Computed values

TaNbMo2P4 [P3m1] | MACE-MPA-0 (machine-learned potential) | compression modulus: 218 GPa
GeBiTe3 [P-31m] | r²SCAN+D3(BJ) | compression modulus: 23 GPa
CsSnF3 [Pnma] | PBEsol (remark: doubtful: this method may have relaxed the cell to another structure than the given one) | compression modulus: 15 GPa
Sc2Pt4SiGe [Amm2] | PBEsol | compression modulus: 185 GPa
BaNbRhO6 [P312] | PBEsol | compression modulus: 93 GPa
BaPd2Au4 [I4/mmm] | PET-MAD-S 1.6 (machine-learned potential) | compression modulus: 100 GPa
CrCo3 [I4/mmm] | SevenNet-0 (machine-learned potential) | compression modulus: 176 GPa
Y2CoZn [P4/mmm] | MACE-MPA-0 (machine-learned potential) | compression modulus: 72 GPa
CsRbY2Se4 [P-6m2] | PBEsol | compression modulus: 39 GPa
ordered PuSe0.75S0.25 [Pm-3m] | PBEsol | compression modulus: 79 GPa
YLuBiSbO8 [C2] | HSE06 | compression modulus: 151 GPa
LaAlGe2 [P-3m1] | r²SCAN | compression modulus: 71 GPa
Hf3C2N [P-3m1] | PBEsol | compression modulus: 259 GPa
Zr4Os [P-1] | PET-OMAD-S (machine-learned potential) | compression modulus: 104 GPa
Hg3STe2 [C2] | MACE-MPA-0 (machine-learned potential) | compression modulus: 16 GPa
W6Nb3Mo3Pt4 [Fmm2] | PET-OMAD-S (machine-learned potential) | compression modulus: 261 GPa